gas-phase dissociative ionization e⁻ + AgCl(CNMe) → AgCl⁺ + CNMe + 2 e⁻, CNMe: methyl isocyanide by PBE0-D3(BJ)//ωB97X-D3(BJ) (remark: not checked against measurements) → thermodynamic energy threshold E_thr at 0 K 11.60 eV
gas-phase dissociative ionization e⁻ + c-C3F6O → C2F3O⁺ (SMILES F[C]1OC1(F)F) (rearranged) + CF3 + 2 e⁻, parent molecule: hexafluoropropylene oxide by CCSD(T)//ωB97X-D3(BJ) → thermodynamic energy threshold E_thr at 0 K 12.11 eV
gas-phase dissociative ionization e⁻ + PEt2 → PEt⁺ + C2H5 + 2 e⁻ by ωB97M-V//ωB97X-D3(BJ) (remark: not checked against measurements) → thermodynamic energy threshold E_thr at 0 K 10.81 eV
the gas-phase dissociative electron attachment e⁻ + WCl5(OH) → WCl5⁻ + OH by ωB97M-V//ωB97X-D3(BJ) (remark: not checked against measurements; far from the other functionals) → thermodynamic energy threshold E_thr at 0 K -0.88 eV